Crystal & Symmetry & Method & α at 589 nm (direct transitions only) [per μm] & Theoretical maximum power conversion efficiency of a 0.5 μm thick solar cell from direct absorption [%] \\
\hline
BiHgSrRb & F$\bar{4}$3m & r2SCAN+rVV10 shifted to the HSE06 gap & 100 & 29.9 \\
TlCs$_2$PCl$_6$ & Fm$\bar{3}$m & r2SCAN shifted to the HSE06 gap + SOC & 8.3 & 27.5 \\
Hf3Pd3Sb4 & I-43d & r2SCAN shifted to the HSE06 gap & 69 & 22.5 \\
LiNbCoGa & F-43m & r2SCAN shifted to the HSE06 gap & 12 & 21.2 \\
ordered Mg$_{0.125}$Cd$_{0.875}$Te & F$\bar{4}$3m & r2SCAN+rVV10 shifted to the HSE06 gap & 3.8 & 26.3 \\
TlFr$_2$SbBr$_6$ & Fm$\bar{3}$m & r2SCAN+rVV10 shifted to the HSE06 gap & 7.8 & 32.0 \\
FeWSi & F$\bar{4}$3m & r2SCAN shifted to the HSE06 gap & 18 & 8.5 \\
CuCo4GaS8 & F-43m & r2SCAN shifted to the HSE06 gap & 0.00 & 9.9 \\